{"compound": "Mg3Zn3SSe5", "space_group": "Cm", "system": "+0.75% biaxial strain in the (001) plane", "method": "DFT-PBE", "computed VBM–CBM gap [eV]": 1.55}
{"compound": "Ba2TiSnO6", "space_group": "P4/mmm", "system": "-1% uniaxial strain along [001]", "method": "DFT (r2SCAN)", "computed VBM–CBM gap [eV]": 3.00}